intermetallic ThPb3 (111) (Pm-3m) / r2SCAN / vacuum work function 3.7 eV
sodium bismuth sulfide NaBiS2 (R-3m), (10-14) face / r2SCAN / γ_surf 0.3 J/m2
GaTi3N2 (P63/mmc) / PBEsol / mean atomic volume 12 Å³ per atom
Lu2Cu2Sn (P4/mbm) / r2SCAN / formation energy from the elements -0.5 eV/atom